Computed values

| Formula | Case | Method | Remark | C_Q (e²qQ/h) of ¹¹⁵In [MHz] |
|---|---|---|---|---|
| amorphous InGaZnO4 quenched at 270 K/ps | In atom (bonded to 6 O; 2.70 Å from the defect) at an O vacancy holding two H (charge +2; as one H on metal and a hydroxyl; the missing O was bonded to 1 In, 1 Ga and 2 Zn; nearest metals Ga at 1.8 Å, Zn at 2.1 Å, In at 2.3 Å, Zn at 2.5 Å and Zn at 3.3 Å) | LAK on r²SCAN geometries | such values missed their lab check, which had only other elements; a learned potential made the glass | 247 |